Cu6Al5 (space group Cmmm, #65)
functional: r2SCAN
L*: 86
a*: -3
CIELAB b*: -1
C* value in CIELAB color space: 3

TiNi2Zn (space group Fm-3m)
functional: r2SCAN
interband imaginary permittivity ε″ at 0.5 eV: 47
interband imaginary permittivity ε″ at 0.75 eV: 60
interband imaginary permittivity ε″ at 1 eV: 25
interband imaginary permittivity ε″ at 1.25 eV: 9.7
interband imaginary permittivity ε″ at 1.5 eV: 7.8
interband imaginary permittivity ε″ at 2 eV: 24